MgZnO2 (Pmc21), interstitial H, an ordered alloy by HSE06 + a hydrogenic model with r²SCAN's band mass (remark: a lower state may be missing; the host's gap may be too narrow) => transition level ε(+/0) measured from the VBM 3.78 eV, donor ionization energy (+/0) 0.08 eV
wurtzite GaN (P63mc), (H_{i}–Mn_{Ga}) defect complex, net spin 4 μB at charge +1 and 5 μB at charge 0 by DD-r²SCAN => transition level ε(+/0) measured from the VBM 1.24 eV, donor ionization energy (+/0) 2.45 eV
diamond cubic Si (Fd-3m), (Pt_{Si}–N_{Si}) defect complex, net spin 0 μB at charge +1 and 1 μB at charge 0 by HISS (remark: one charge is never the lowest (negative U); this method missed its lab check) => transition level ε(+/0) measured from the VBM 0.67 eV, donor ionization energy (+/0) 0.75 eV
HfO2 (Pca21), Ta on Hf's site next to Y on Hf's site, in its lowest form at each charge by r2SCAN (remark: one charge would lose its carrier to a band; not checked against measurements) => transition level ε(+/0) measured from the VBM -0.12 eV, d(E_T − E_V)/dp, +1/0 level -3 meV/GPa, linear pressure coefficient of E_CBM − ε(+1/0) 14 meV/GPa